PdAg<sub>2</sub>Ga in Fmmm; DFT (LDA) (remark: doubtful: it includes the strain energy of another functional's geometry); formation energy: -0.2 eV per atom
W3SSe5 in P3m1; rev-vdW-DF2 (remark: doubtful: it includes the strain energy of another functional's geometry); formation energy: -0.3 eV per atom
MgSm2Y in P4mm; DFT (PBEsol); formation energy: 0.0 eV per atom
δ-Pd<sub>2</sub>Al<sub>3</sub>; DFT (r2SCAN); formation energy: -0.8 eV per atom
Ba<sub>2</sub>SrMgZn<sub>2</sub>Se<sub>6</sub> in C2/m; hybrid DFT (HSE06) (remark: doubtful: it includes the strain energy of another functional's geometry); formation energy: -1.6 eV per atom
GdSnAl<sub>3</sub> in I4mm; SevenNet-l3i5 (machine-learned potential); formation energy: -0.3 eV per atom
Zr<sub>3</sub>Mo<sub>2</sub> in R-3m; SevenNet-0 (machine-learned potential); formation energy: -0.1 eV per atom
ordered Cs<sub>0.25</sub>Li<sub>0.75</sub>Cl in Cmmm; hybrid DFT (HSE06); formation energy: -1.8 eV per atom
Ta<sub>4</sub>Nb<sub>3</sub>V in P4/mmm; PET-OMat-S (machine-learned potential); formation energy: 0.0 eV per atom
Ba2SrSc in P4mm; DFT (LDA); formation energy: 0.2 eV per atom
SrGa<sub>2</sub>Te<sub>4</sub> in Cccm; DFT (LDA); formation energy: -0.7 eV per atom
InGaS<sub>3</sub> in Cmc2<sub>1</sub>; PET-OMAD-S+D3(BJ) (machine-learned potential); formation energy: -0.8 eV per atom
MgYNO in P4/mmm; RPA@r²SCAN; formation energy: -2.3 eV per atom
BaIrRhB2 in I-4m2; DFT (PBEsol); formation energy: -0.5 eV per atom
ordered LiGaS<sub>1.5</sub>Se<sub>0.5</sub> in C2; rVV10; formation energy: -1.1 eV per atom
Sc<sub>4</sub>Ga<sub>2</sub>N in I4/mmm; DFT (r2SCAN); formation energy: -1.0 eV per atom